compound	case	functional	distance from the zinc centre to a ligand fluorine atom [angstrom]	bond angle ∠(F–Zn–F) [deg]
gaseous ZnF2	name: zinc difluoride	ωB97X-D3(BJ)	1.738	180